Cu₂WO₄ [P1̄], mobile electrons | HSE06 + spin-orbit coupling (remark: The electrons are so heavy that they may hop rather than move in bands, which the calculation assumes) | S at carrier concentration 1e+18 cm⁻³ and T = 300 K: -702 μV K⁻¹ | S at carrier concentration 1e+19 cm⁻³ and T = 300 K: -503 μV K⁻¹ | S at carrier concentration 1e+20 cm⁻³ and T = 300 K: -306 μV K⁻¹ | S at carrier concentration 1e+21 cm⁻³ and T = 300 K: -117 μV K⁻¹
yavapaiite (KFe(SO₄)₂) | HSE06 | high-frequency dielectric constant ε∞: 2.72 | index of refraction: 1.65 | birefringence magnitude: 0.108 | reflectance in the transparent region below the gap: 0.060 | clamped-ion polarisability: 14.4 Å³ per formula unit [experiment: refractive index 1.684 (yavapaiite, at 589 nm, middle principal value)]
monoclinic La₂Ti₂O₇ | r²SCAN | centre wavenumber of the strongest Raman band: 70 1/cm | area % of the strongest Raman peak: 11 | scattering efficiency of the strongest Raman-active phonon: 400 ×10⁻⁹ per cm per sr | total Raman efficiency S_tot: 3500 ×10⁻⁹ per cm per sr | Tr(ε∞)/3: 5.17
YScTeO₆ [P3̄1c] | r²SCAN | one-dimensional r.m.s. amplitude of vibration of yttrium atoms at 298 K: 0.069 Å | one-dimensional r.m.s. amplitude of vibration of scandium atoms at 298 K: 0.072 Å | one-dimensional r.m.s. amplitude of vibration of tellurium atoms at 298 K: 0.056 Å | one-dimensional r.m.s. amplitude of vibration of oxygen atoms at 298 K: 0.079 Å
Be₂PN₃ [Cmc2₁] | r²SCAN (remark: signs depend on the cell's orientation) | piezoelectric coefficient d15: 0.7 pC/N | piezoelectric coefficient d24: 1.1 pC/N | piezoelectric coefficient d31: 0.2 pC/N | piezoelectric coefficient d32: 0.0 pC/N | piezoelectric coefficient d33: -0.1 pC/N
CsNaS [P4/nmm], electrons | r2SCAN + spin-orbit coupling | S at carrier concentration 1e+18 cm⁻³ and T = 600 K: -573 μV K⁻¹ | S at carrier concentration 1e+19 cm⁻³ and T = 600 K: -376 μV K⁻¹ | S at carrier concentration 1e+20 cm⁻³ and T = 600 K: -189 μV K⁻¹ | S at carrier concentration 1e+21 cm⁻³ and T = 600 K: -49 μV K⁻¹
Cd2P3Cl [C2/c], at 300 K | r²SCAN | phonon frequency below which 50% of the heat is carried for a grain size of 100 nm: 47 1/cm | phonon frequency below which 90% of the heat is carried for a grain size of 100 nm: 232 1/cm
Ba(N₃)Cl [P2₁/m] | r²SCAN (remark: without LO-TO splitting) | ω_max(Γ): 2142 1/cm